Simulation summary

* Al diffusion along the coincidence interface between Rh (111) and the O-terminated (0001) face of α-quartz SiO2, matched at 13:4 surface cells, rotated by 13.9°, SiO2 strained by -1.5% and -1.5%: DFT (PBEsol) (remark: the same calculation in r2SCAN missed its lab check; an idealized interface) substitutional Al energy relative to the most stable Al site there 0.00 eV
* NbSi2 (space group P6222), Cr migration by the vacancy mechanism, on Nb's site, paired with a vacancy of Nb: PBEsol on r²SCAN geometries (remark: the same calculation in r2SCAN missed its lab check; an upper bound) activation energy of diffusion at a fixed vacancy concentration 4.73 eV